Calculated properties

Cu6SiGe (space group Pmm2) by MACE-MPA-0 (machine-learned potential) → mean atomic volume 12.4 Å³ per atom
Ti$_{2}$Zr$_{2}$O (space group P4/mmm, tetragonal) by LAK → mean atomic volume 17.4 Å³ per atom